{"compound": "Zn₃As₂S₆", "space_group": "I4̄3m", "method": "r2SCAN meta-GGA", "magnetic moment [μB per atom]": 0.00}